Relaxed structures from a DFT study of Si on Sb's site at the Al core of the 30° Shockley partial in AlSb (F-43m)

They can include metastable forms and reference structures, such as a clean host or a free molecule. Learned potentials proposed many of the starting structures, and made any amorphous part.

The defect in the dipole's cell (Al288Sb287Si, net moment 1 μB), relaxed in r2SCAN:
576
Lattice="23.3494 -21.4254 1.0394 22.1577 21.4254 -0.9375 0 0 17.4789" pbc="T T T"
Sb 13.611 10.249 -0.399
Al 16.155 11.129 -0.264
Al 31.308 11.117 -0.311
Sb 18.732 6.685 -0.21
Sb 26.325 6.672 -0.17
Al 21.263 7.563 -0.174
Al 28.848 7.551 -0.215
Sb 21.232 10.238 -0.191
Sb 28.795 10.223 -0.239
Al 23.759 11.12 -0.184
Sb 16.184 13.812 -0.24
Al 18.724 14.696 -0.161
Al 26.277 14.684 -0.181
Sb 23.874 3.108 -0.085
Al 18.802 4.012 -0.136
Al 26.389 4.001 -0.108
Sb 23.757 13.797 -0.15
Sb 18.791 17.374 -0.073
Sb 26.299 17.361 -0.1
Al 24.005 0.437 0.049
Al 16.573 0.456 0.05
Al 21.332 18.282 -0.043
Sb 14.118 -0.491 0.137
Al 14.141 -3.174 0.3
Al 29.276 -3.116 0.262
Sb 31.91 -7.561 0.425
Sb 34.459 -3.908 0.422
Al 11.685 -6.875 0.502
Al 34.442 -6.617 0.528
Sb 11.711 -4.243 0.507
Sb 9.139 -7.647 0.644
Al 6.645 -3.156 0.769
Al 37.024 -3.086 0.895
Sb 6.696 -0.461 0.929
Al 4.248 0.484 1.04
Sb 44.9 -0.462 1.158
Al 42.404 0.455 1.218
Sb 37.241 -0.415 1.32
Sb 4.608 3.141 1.316
Al 7.176 4.009 1.393
Sb 7.236 6.69 1.495
Al 37.593 4.121 1.601
Sb 37.589 6.771 1.69
Al 9.788 7.545 1.703
Sb 12.44 3.072 1.826
Sb 32.574 10.236 1.84
Al 12.343 11.167 1.762
Sb 35.078 3.332 1.872
Sb 14.912 6.682 1.869
Sb 17.43 10.246 1.935
Sb 10.436 -0.673 1.994
Al 14.969 4.004 1.954
Al 30.155 4.029 2.024
Sb 22.53 6.673 2.02
Sb 30.135 6.696 1.954
Al 17.449 7.568 1.961
Al 25.054 7.555 2.012
Al 32.685 7.557 1.977
Sb 25.017 10.229 1.997
Al 19.966 11.128 1.992
Al 27.54 11.107 1.957
Sb 19.979 13.806 2.027
Sb 27.524 13.781 1.985
Al 22.509 14.695 2.046
Sb 20.077 3.115 2.072
Sb 27.656 3.112 2.08
Al 22.6 4 2.086
Sb 22.561 17.373 2.136
Al 25.086 18.279 2.113
Sb 25.309 -0.457 2.229
Sb 32.777 -0.443 2.218
Al 20.239 0.447 2.248
Al 27.818 0.445 2.196
Sb 17.732 -0.451 2.295
Al 12.82 0.445 2.253
Sb 20.403 -18.293 2.385
Al 22.923 -17.387 2.351
Sb 22.989 -14.712 2.438
Al 25.517 -13.822 2.45
Sb 22.93 -4.014 2.379
Al 17.876 -3.125 2.406
Al 25.451 -3.126 2.387
Al 35.112 0.763 2.444
Al 17.946 -13.802 2.509
Sb 17.972 -11.132 2.534
Sb 25.546 -11.144 2.483
Al 28.078 -10.259 2.532
Al 20.487 -10.248 2.483
Sb 20.469 -7.575 2.467
Sb 28.074 -7.578 2.504
Al 22.988 -6.687 2.451
Sb 15.377 -4.035 2.499
Sb 30.571 -4.004 2.49
Al 15.416 -6.712 2.551
Al 30.608 -6.686 2.586
Al 10.4 -3.288 2.618
Al 33.106 -3.093 2.557
Sb 33.164 -11.182 2.692
Al 12.925 -10.299 2.689
Sb 12.92 -7.633 2.711
Sb 35.714 -7.56 2.743
Al 7.879 -6.764 2.841
Sb 7.886 -4.098 2.902
Al 38.265 -6.708 2.974
Al 8.162 0.454 2.999
Sb 38.324 -4.026 3.058
Al 40.888 -3.146 3.16
Sb 3.079 -0.463 3.233
Al 0.587 0.459 3.294
Sb 41.151 -0.474 3.383
Al 38.675 0.448 3.453
Sb 8.501 3.081 3.561
Sb 38.81 3.131 3.736
Al 11.078 3.909 3.944
Sb 11.074 6.614 3.918
Al 36.16 7.549 3.866
Al 33.828 4.414 4.007
Si 33.826 6.831 3.992
Al 13.609 7.551 4.031
Sb 13.611 10.247 3.973
Al 31.329 11.127 4.036
Al 28.847 7.556 4.134
Sb 28.808 10.233 4.127
Al 16.152 11.135 4.109
Sb 16.173 13.821 4.136
Sb 16.257 3.113 4.18
Sb 31.447 3.16 4.191
Al 18.792 4.001 4.238
Sb 18.726 6.676 4.162
Sb 26.325 6.674 4.194
Al 21.258 7.56 4.198
Sb 21.233 10.236 4.178
Al 23.761 11.122 4.185
Sb 23.769 13.801 4.219
Al 18.715 14.698 4.214
Al 26.293 14.692 4.187
Sb 23.875 3.109 4.28
Al 26.385 4.003 4.256
Sb 18.771 17.376 4.31
Sb 26.343 17.373 4.266
Al 21.31 18.28 4.332
Sb 21.537 -0.455 4.421
Sb 29.025 -0.452 4.428
Al 16.409 0.448 4.447
Al 24.04 0.44 4.403
Al 31.502 0.482 4.377
Sb 24.164 -18.289 4.532
Al 26.701 -17.386 4.549
Al 19.157 -17.385 4.588
Sb 26.777 -14.71 4.639
Al 21.727 -13.819 4.631
Sb 24.259 -7.578 4.645
Sb 19.148 -4.024 4.586
Sb 26.734 -4.018 4.595
Al 21.658 -3.127 4.555
Al 29.26 -3.117 4.64
Sb 13.88 -0.471 4.563
Sb 19.209 -14.71 4.669
Al 29.317 -13.827 4.709
Sb 21.748 -11.142 4.665
Sb 29.355 -11.144 4.73
Al 16.692 -10.274 4.728
Al 24.272 -10.254 4.664
Sb 16.69 -7.599 4.718
Al 19.199 -6.698 4.653
Al 26.787 -6.694 4.675
Al 14.098 -3.142 4.674
Sb 14.2 -11.204 4.825
Sb 31.911 -7.563 4.796
Sb 34.475 -3.929 4.798
Al 31.896 -10.259 4.852
Al 11.626 -6.7 4.876
Al 34.447 -6.635 4.898
Sb 11.591 -4.001 4.891
Sb 9.132 -7.627 5.01
Al 6.712 -3.162 5.134
Al 37.048 -3.116 5.237
Sb 6.975 -0.477 5.24
Al 4.446 0.452 5.372
Al 35.046 0.762 5.406
Sb 37.381 -0.459 5.619
Sb 44.814 -0.462 5.553
Al 42.319 0.457 5.625
Sb 4.638 3.126 5.676
Al 7.195 4.001 5.742
Al 37.6 4.106 5.943
Sb 7.247 6.684 5.852
Sb 37.591 6.761 5.986
Al 32.679 7.566 6.029
Sb 35.081 3.307 6.088
Al 9.794 7.545 6.066
Al 12.343 11.168 6.134
Sb 12.4 3.046 6.22
Sb 14.899 6.663 6.245
Sb 32.572 10.241 6.203
Al 14.947 3.979 6.334
Al 30.138 4.039 6.345
Sb 30.136 6.705 6.303
Al 17.44 7.558 6.331
Sb 17.427 10.238 6.302
Al 27.539 11.103 6.319
Sb 20.084 3.115 6.439
Sb 27.643 3.114 6.448
Sb 22.532 6.672 6.388
Al 25.056 7.553 6.377
Sb 25.017 10.226 6.365
Al 19.964 11.122 6.36
Sb 19.982 13.801 6.392
Sb 27.519 13.775 6.361
Al 22.512 14.694 6.41
Sb 32.909 -0.408 6.514
Al 22.605 4 6.456
Sb 22.568 17.372 6.494
Al 25.093 18.283 6.467
Sb 17.762 -0.457 6.596
Sb 25.271 -0.461 6.619
Al 20.261 0.446 6.581
Al 27.767 0.446 6.597
Al 22.908 -17.387 6.727
Sb 20.383 -18.292 6.762
Sb 22.981 -14.711 6.809
Al 25.509 -13.816 6.822
Sb 20.465 -7.577 6.842
Al 22.984 -6.691 6.824
Sb 15.379 -4.041 6.839
Sb 22.924 -4.018 6.755
Al 17.878 -3.129 6.759
Al 25.443 -3.13 6.76
Al 12.667 0.426 6.806
Al 17.946 -13.804 6.86
Sb 17.97 -11.134 6.902
Sb 25.544 -11.139 6.852
Al 20.485 -10.25 6.855
Al 28.078 -10.254 6.904
Sb 28.078 -7.573 6.874
Al 15.422 -6.716 6.902
Sb 30.583 -3.992 6.856
Al 33.118 -3.066 6.909
Al 12.924 -10.302 6.992
Sb 12.923 -7.638 7.002
Al 30.613 -6.677 6.955
Sb 33.166 -11.183 7.06
Sb 35.711 -7.559 7.121
Al 7.873 -6.775 7.217
Al 10.375 -3.283 7.193
Sb 7.865 -4.112 7.31
Al 38.255 -6.691 7.352
Sb 38.299 -4.003 7.454
Al 40.862 -3.13 7.539
Sb 3.121 -0.456 7.525
Al 0.623 0.459 7.607
Al 8.003 0.482 7.556
Sb 10.371 -0.665 7.81
Sb 41.012 -0.448 7.786
Al 38.502 0.5 7.924
Sb 8.463 3.112 7.953
Sb 38.769 3.161 8.122
Al 36.352 7.605 8.213
Al 11.056 3.924 8.326
Sb 11.065 6.625 8.291
Sb 33.835 6.744 8.307
Sb 13.612 10.248 8.343
Al 33.858 4.08 8.353
Al 13.605 7.553 8.402
Al 31.309 11.116 8.388
Sb 16.278 3.113 8.547
Sb 31.383 3.149 8.538
Sb 18.733 6.684 8.53
Al 28.849 7.552 8.487
Sb 21.232 10.238 8.549
Sb 28.797 10.224 8.497
Al 16.154 11.134 8.474
Sb 16.18 13.819 8.497
Al 18.803 4.012 8.605
Al 26.386 4.001 8.629
Sb 26.326 6.672 8.561
Al 21.264 7.563 8.567
Al 23.76 11.12 8.554
Sb 23.757 13.796 8.59
Al 18.722 14.701 8.576
Al 26.278 14.683 8.557
Sb 26.3 17.36 8.639
Al 31.581 0.495 8.668
Sb 23.873 3.107 8.655
Sb 18.787 17.379 8.664
Al 21.327 18.284 8.693
Sb 21.491 -0.453 8.804
Sb 29.086 -0.452 8.763
Al 24.002 0.436 8.789
Al 16.575 0.455 8.79
Sb 24.174 -18.29 8.891
Al 26.711 -17.389 8.904
Al 21.645 -3.124 8.926
Sb 14.12 -0.49 8.877
Al 19.136 -17.387 8.963
Sb 19.195 -14.711 9.033
Sb 26.781 -14.713 8.999
Al 21.717 -13.822 9
Sb 21.748 -11.145 9.034
Al 24.272 -10.256 9.035
Sb 24.261 -7.579 9.014
Al 19.191 -6.691 9.024
Al 26.789 -6.693 9.043
Sb 19.132 -4.015 8.958
Sb 26.738 -4.017 8.962
Al 14.142 -3.174 9.038
Al 29.264 -3.117 9.005
Al 29.324 -13.837 9.072
Sb 29.357 -11.152 9.098
Al 16.697 -10.26 9.095
Sb 16.678 -7.585 9.09
Sb 14.184 -11.145 9.185
Al 31.896 -10.26 9.22
Sb 31.908 -7.564 9.167
Al 11.686 -6.875 9.235
Sb 11.712 -4.243 9.246
Sb 34.462 -3.915 9.17
Al 34.44 -6.621 9.269
Sb 9.14 -7.649 9.375
Al 6.646 -3.156 9.509
Al 37.023 -3.062 9.642
Sb 6.697 -0.462 9.669
Al 4.248 0.483 9.778
Sb 44.877 -0.458 9.887
Al 42.373 0.454 9.946
Sb 37.178 -0.401 10.08
Sb 4.608 3.141 10.056
Al 7.176 4.01 10.132
Sb 7.236 6.69 10.235
Al 37.57 4.091 10.35
Sb 37.612 6.749 10.388
Al 9.788 7.546 10.443
Sb 35.066 3.261 10.547
Al 32.596 7.611 10.524
Al 12.342 11.169 10.503
Sb 12.441 3.072 10.566
Sb 14.912 6.682 10.61
Sb 32.57 10.272 10.566
Sb 10.436 -0.673 10.736
Al 14.969 4.004 10.694
Sb 30.099 6.683 10.68
Al 17.45 7.57 10.7
Al 25.06 7.554 10.747
Sb 17.43 10.249 10.672
Sb 25.018 10.228 10.736
Al 19.965 11.13 10.73
Al 27.539 11.108 10.69
Sb 27.524 13.781 10.724
Sb 20.08 3.115 10.813
Sb 27.655 3.109 10.819
Al 22.603 4 10.829
Al 30.16 4.01 10.755
Sb 22.535 6.672 10.759
Sb 19.978 13.808 10.765
Al 22.508 14.697 10.784
Sb 32.737 -0.453 10.887
Al 27.81 0.44 10.941
Sb 22.558 17.375 10.872
Al 25.083 18.28 10.85
Sb 17.736 -0.45 11.035
Sb 25.302 -0.459 10.971
Al 12.821 0.445 10.993
Al 20.244 0.447 10.991
Sb 20.391 -18.294 11.121
Al 22.914 -17.39 11.088
Sb 22.928 -4.015 11.119
Al 17.878 -3.124 11.145
Al 25.448 -3.129 11.127
Sb 22.983 -14.714 11.174
Al 17.965 -13.804 11.239
Al 25.512 -13.825 11.188
Sb 25.542 -11.148 11.221
Al 20.488 -10.249 11.221
Sb 20.468 -7.576 11.205
Sb 28.068 -7.585 11.243
Al 22.987 -6.689 11.19
Sb 15.378 -4.034 11.239
Sb 30.561 -4.014 11.228
Sb 17.972 -11.134 11.268
Al 28.074 -10.263 11.271
Al 15.419 -6.71 11.287
Al 30.6 -6.691 11.326
Al 33.084 -3.078 11.283
Sb 33.164 -11.182 11.432
Al 12.937 -10.296 11.405
Sb 12.921 -7.631 11.447
Al 10.4 -3.289 11.357
Al 35.051 0.726 11.356
Sb 35.714 -7.557 11.485
Al 7.881 -6.769 11.575
Sb 7.888 -4.102 11.641
Al 38.264 -6.701 11.714
Al 8.161 0.453 11.739
Sb 38.323 -4.021 11.799
Al 40.886 -3.141 11.899
Sb 3.071 -0.462 11.967
Al 0.577 0.459 12.024
Sb 41.145 -0.471 12.121
Al 38.652 0.412 12.212
Sb 8.501 3.08 12.301
Sb 38.8 3.107 12.478
Al 36.363 7.612 12.598
Al 11.078 3.909 12.683
Sb 11.074 6.614 12.657
Sb 33.826 6.822 12.736
Sb 13.611 10.248 12.713
Al 33.871 4.186 12.75
Al 13.609 7.552 12.771
Al 16.152 11.136 12.847
Al 31.317 11.126 12.777
Sb 16.257 3.112 12.92
Sb 31.429 3.111 12.927
Sb 18.728 6.677 12.9
Sb 26.327 6.672 12.935
Al 21.261 7.561 12.937
Al 28.844 7.564 12.875
Sb 21.233 10.237 12.917
Sb 28.801 10.236 12.868
Al 23.761 11.123 12.924
Sb 16.173 13.821 12.874
Al 26.292 14.692 12.926
Sb 23.881 3.109 13.023
Al 18.793 4.002 12.978
Al 26.394 3.999 13
Sb 23.768 13.802 12.957
Al 18.715 14.699 12.953
Sb 18.771 17.377 13.048
Sb 26.341 17.374 13.004
Al 31.522 0.421 13.098
Al 21.309 18.281 13.071
Sb 21.544 -0.452 13.165
Sb 29.025 -0.46 13.169
Al 16.41 0.448 13.187
Al 24.05 0.44 13.152
Sb 24.16 -18.289 13.268
Al 19.143 -17.393 13.326
Al 26.698 -17.387 13.286
Sb 19.151 -4.019 13.327
Sb 26.729 -4.024 13.334
Al 21.661 -3.124 13.296
Sb 13.88 -0.472 13.303
Sb 19.209 -14.715 13.407
Sb 26.774 -14.71 13.377
Al 21.727 -13.822 13.37
Al 29.315 -13.826 13.448
Sb 21.746 -11.144 13.404
Al 24.27 -10.256 13.403
Sb 24.256 -7.58 13.384
Al 19.207 -6.692 13.393
Al 26.784 -6.698 13.414
Al 14.099 -3.143 13.413
Al 29.253 -3.122 13.378
Sb 29.356 -11.143 13.469
Al 16.717 -10.257 13.467
Sb 16.697 -7.586 13.458
Sb 31.914 -7.559 13.534
Sb 34.481 -3.907 13.527
Sb 14.212 -11.158 13.564
Al 31.897 -10.255 13.591
Al 11.628 -6.703 13.615
Al 34.448 -6.614 13.633
Sb 11.591 -4.003 13.63
Sb 9.133 -7.628 13.749
Al 6.711 -3.164 13.873
Al 37.066 -3.099 13.987
Sb 6.971 -0.478 13.978
Al 35.117 0.726 13.977
Al 4.441 0.452 14.108
Sb 44.82 -0.462 14.289
Sb 37.434 -0.471 14.425
Al 42.326 0.456 14.358
Sb 4.637 3.125 14.413
Al 7.194 4.001 14.481
Sb 7.246 6.684 14.591
Al 37.606 4.094 14.682
Sb 37.625 6.751 14.763
Al 9.793 7.546 14.804
Sb 35.121 3.238 14.879
Al 12.342 11.173 14.872
Sb 12.4 3.046 14.958
Sb 14.9 6.663 14.983
Al 32.595 7.617 14.972
Sb 17.428 10.238 15.04
Sb 32.569 10.277 14.959
Al 14.946 3.979 15.072
Al 30.16 4.012 15.098
Sb 22.535 6.673 15.128
Sb 30.097 6.685 15.059
Al 17.441 7.558 15.069
Al 25.06 7.554 15.121
Sb 25.016 10.227 15.105
Al 19.964 11.123 15.099
Al 27.537 11.105 15.066
Sb 19.982 13.801 15.131
Sb 27.518 13.776 15.1
Al 22.512 14.695 15.15
Sb 32.974 -0.387 15.24
Sb 20.085 3.116 15.179
Sb 27.656 3.11 15.194
Al 22.606 4.001 15.196
Sb 22.568 17.373 15.232
Al 25.093 18.284 15.206
Sb 17.763 -0.456 15.336
Al 20.262 0.447 15.322
Al 27.795 0.44 15.348
Sb 25.291 -0.459 15.369
Sb 20.383 -18.292 15.498
Al 22.907 -17.386 15.464
Sb 22.928 -4.015 15.496
Al 17.879 -3.128 15.5
Al 25.448 -3.129 15.502
Al 12.666 0.426 15.545
Sb 22.98 -14.711 15.55
Al 17.974 -13.8 15.609
Al 25.509 -13.815 15.562
Sb 17.975 -11.13 15.647
Sb 25.544 -11.138 15.591
Al 28.078 -10.253 15.643
Al 20.491 -10.247 15.596
Sb 20.468 -7.573 15.583
Sb 28.08 -7.572 15.612
Al 15.424 -6.715 15.645
Al 22.987 -6.689 15.565
Sb 15.38 -4.04 15.58
Sb 30.59 -3.99 15.59
Al 33.118 -3.039 15.633
Sb 12.924 -7.635 15.744
Al 30.615 -6.674 15.691
Sb 33.166 -11.181 15.799
Al 12.937 -10.298 15.754
Sb 35.71 -7.553 15.856
Al 10.374 -3.285 15.932
Al 7.874 -6.779 15.962
Sb 7.865 -4.115 16.049
Al 38.259 -6.699 16.095
Sb 38.309 -4.016 16.193
Al 40.869 -3.132 16.282
Sb 3.123 -0.456 16.264
Al 0.626 0.46 16.346
Al 8.001 0.482 16.293
Sb 10.369 -0.666 16.547
Sb 41.068 -0.455 16.543
Al 38.576 0.499 16.649
Sb 8.461 3.111 16.691
Sb 38.789 3.164 16.863
Sb 11.064 6.624 17.029
Al 36.358 7.609 16.976
Al 11.055 3.924 17.065
Al 33.883 4.072 17.098
Sb 33.849 6.739 17.143
Al 13.605 7.553 17.14
Sb 16.277 3.113 17.286
Sb 31.406 3.148 17.3
Al 31.65 0.497 17.397
Sb 21.494 -0.452 17.543
Sb 29.137 -0.446 17.519
Sb 24.174 -18.289 17.629
Al 26.711 -17.389 17.642
Al 19.149 -17.382 17.705
Sb 26.782 -14.712 17.738
Al 21.723 -13.818 17.745
Sb 19.133 -4.014 17.699
Sb 26.747 -4.011 17.702
Al 21.646 -3.123 17.666
Sb 19.202 -14.707 17.789
Al 29.324 -13.836 17.811
Sb 21.752 -11.141 17.776
Sb 29.358 -11.15 17.837
Al 16.699 -10.258 17.841
Al 24.275 -10.252 17.775
Sb 16.679 -7.583 17.832
Sb 24.266 -7.575 17.754
Al 19.192 -6.69 17.765
Al 26.794 -6.688 17.782
Sb 14.186 -11.142 17.943
Al 31.897 -10.258 17.959
